According to rev-vdW-DF2, dicobalt hexacarbonyl tert-butylacetylene adsorbed on bare Co(0001) (not dissociated, surface concentration 0.68E14 cm-2) has a shortest Co(ads)–Co(surf) bond of 2.41 Å. According to rev-vdW-DF2, Co(PF3)2 adsorbed on Al/Co-terminated CoAl(110) has a shortest adsorbate-surface Co-Co bond length of 2.32 Å, a shortest Co-Al distance (adsorbate Co, surface Al) of 2.56 Å, a d_Co–P of the adsorbed species of 2.06 Å and a longest fluorine-phosphorus bond length in the adsorbate of 1.59 Å.